Computed values

Calculations on a substitutional silver atom (Ag_C) in cubic diamond (carbon) (charge -2, spin 1/2, about Cs symmetry, nucleus: C with 4 C at 1.54 to 1.57 Å, 4.64 Å from the atom with the most spin) with HSE yield an isotropic ¹³C hyperfine coupling constant of 12.0 MHz, an anisotropic ¹³C HFC A_aniso (A∥ = A_iso + 2A_aniso) of 0.83 MHz, a spin density integrated over the atom's Voronoi cell of 0.009 electrons, a s-orbital spin population in the atom's PAW sphere of 0.002 electrons and an atomic p spin population ρp (PAW sphere) of 0.004 electrons.
With HSE, we obtain for a magnesium–oxygen defect pair (Mg_Si–O_C) in 4H-carborundum (space group P6_3mc) (4H polytype, charge +1, spin 1/2, on the hexagonal site of C and the quasi-cubic site of Si, about C1 symmetry, nucleus: C with 4 Si at 1.88 to 1.90 Å, 2.89 Å from the atom with the most spin, the higher in isotropic coupling's size of 2 such) an isotropic ¹³C hyperfine coupling constant of 13.9 MHz, an anisotropic ¹³C HFC A_aniso (A∥ = A_iso + 2A_aniso) of 6.58 MHz, a spin density integrated over the atom's Voronoi cell of 0.059 electrons, a s-orbital spin population in the atom's PAW sphere of 0.003 electrons and an atomic p spin population ρp (PAW sphere) of 0.035 electrons.